r2SCAN shifted to the HSE06 gap gives WLu6O12 (R-3, No. 148) a refractive index extrapolated to infinite wavelength of 2.05, a clamped-ion dielectric permittivity ε(∞) of 4.21, a n at 589 nm of 2.10, a long-wavelength refractive-index anisotropy of 0.033, a birefringence at a wavelength of 589 nm of 0.034 and an Abbe coefficient of 33.
r2SCAN gives Rh2ScSi3 (I4/mmm, No. 139) a Fermi-level density of states of 0.38 per eV per atom.
r2SCAN predicts that SrYCuSe3 (Pnma) has an electron effective mass m* of 0.62 m_e.
r2SCAN gives BiAg4Ca (F-43m, No. 216) an elastic constant C11 of 97.0 GPa, an elastic constant C12 of 58.9 GPa and an elastic constant C44 of 28.0 GPa.
r2SCAN+rVV10 predicts that VFeSe4 (Cm, No. 8) has a net spin moment of 0.1 μB/atom.
r2SCAN gives FeTi10As5 (I422, No. 97) a net spin moment of 0.0 μB/atom.
r2SCAN predicts that Ga2NiLu (Cmcm, No. 63) has an imaginary part of the interband dielectric function at 3 eV of 13 and an imaginary part of the interband dielectric function at 5 eV of 9.6.
r2SCAN gives TiCdGeO5 (C2/c, No. 15) an energy above the ground-state hull of 16 meV/atom, a cohesive energy of 5.24 eV per atom and a ρ of 5.44 g/cm3.
r2SCAN+U predicts that GaFeNiO4 (P4_122, No. 91) has a B/G of 2.42, a longitudinal elastic wave velocity (vl) of 7.47 km/s, a transverse speed of sound of 3.86 km/s, an average acoustic velocity of 4.32 km/s, a T_Debye of 591 K and a minimum lattice thermal conductivity of 1.8 W m-1 K-1.
r2SCAN predicts that In3RuSc6 (P2_1/m, No. 11) has a Fermi-level density of states of 0.51 per eV per atom.
r2SCAN predicts that BaSrSiO4 (P212121) has a bandgap pressure coefficient αP of 80.0 meV/GPa, a calculated band gap volume deformation potential of -6.95 eV, a calculated dE_g^dir/d ln V of -6.95 eV and a hydrostatic bulk modulus of 86.9 GPa.
r2SCAN+rVV10 predicts that Ac3CeK4S8 (R-3m, No. 166) has an energy separation to the next valence band of the same spin of 1.96 eV and a magnitude of the VBM offset between spin channels of 1.95 eV.